Calculated properties

Task: estimate the PBEsol result for ZrCo7 in P-6m2.
Answer: volume 11.5 Å^3/atom

Task: estimate the LDA result for Mg3S2Te in Immm.
Answer: volume 19.6 Å^3/atom